DFT results

Within HSE06 hybrid DFT, a near-interface oxygen vacancy at SiO2/4H-SiC(1-100) (at a depth of 5.5 Å in amorphous SiO2 from interface 1, 2-fold coordinated by Si) (remark: one site in one model; shallow levels aren't counted) is found to have a stable charge with the Fermi level at the VBM of 4H-SiC of 2 e and a stable charge with the Fermi level at the CBM of 4H-SiC of 0.00 e.